Calculated properties

Calculations on Nb8In (Fmmm) with SevenNet-l3i5 (machine-learned potential) yield a ΔE_f of 0.06 eV per atom. Calculations on InBiTe₂ (C2/m, no. 12) with PBEsol yield a ΔE_f of -0.12 eV per atom. Calculations on CaIrRuSn2 (I-4m2) with HSE06 yield a ΔE_f of -0.39 eV per atom. Calculations on CsKIn₂O₂ (Cm, no. 8) with r²SCAN yield a ΔE_f of -1.23 eV per atom.